- Hf5ZrN4 (C2/m), (100) surface plane: r²SCAN surface energy 1.76 J/m²
- Hf2InP (P6_3/mmc), (20-21) surface plane: r²SCAN surface energy 1.35 J/m²
- LiCuSe (F-43m), (331) surface plane: r²SCAN surface energy 0.39 J/m²
- LaCuTeSe (P2_1/c), (110) surface plane: r²SCAN+rVV10 surface energy 0.69 J/m²
- Hf3W2Si3B (P6_3/mcm), (21-30) surface plane: r²SCAN surface energy 2.18 J/m²
- Sr3Mg2CdZn3Sb6 (Pnma), (201) surface: r²SCAN (remark: perhaps lowered by a distortion) surface energy 0.48 J/m²
- LaAlTiSnO6 (R3), (02-21) surface plane: r²SCAN surface energy 1.00 J/m²
- PbSn2PoTe2 (Pnma), (001) surface plane: r²SCAN+rVV10 surface energy 0.35 J/m²
- Y2Hg9Ge4F24 (P-1), (001) surface plane: r²SCAN+D4 surface energy 0.27 J/m²
- K2CuV2O7 (P-421m), (001) surface: r²SCAN+rVV10 surface energy 0.42 J/m²
- silicon dioxide (P-4), (102) surface plane: PBEsol (remark: may be polar) surface energy 1.16 J/m² [experimental value: SiO2 (phase not stated): mean surface energy = 0.307 J/m² (silica)]
- MnFeSi2 (P21), (201) surface: r²SCAN surface energy 1.98 J/m²